DFT results

crystal  space group  case  method  remark  result
CoIrPt2Cu2  C2/m  -  PBEsol  -  lattice parameter a 11.59 Å; b 2.668 Å; lattice constant c 5.204 Å; volumetric mass density 16.15 g/cm3; average nearest-neighbor distance 2.595 Å; lattice parameter β (conventional cell) 101.0 °
seleninyl fluoride (SeOF2)  Pca2_1, #29  -  HSE06+D3  -  CBM effective mass 1.01 m0
LiSn2Cl5  P1, #1  ε_biax = +2% in the (001) plane  PBEsol  doubtful  directionally averaged hole effective mass (harmonic mean) 1.149 m0
AgCu2Al4  R-3m, #166  -  r2SCAN  -  electronic density of states near the Fermi level (within about 0.2 eV) 0.332 states/eV per atom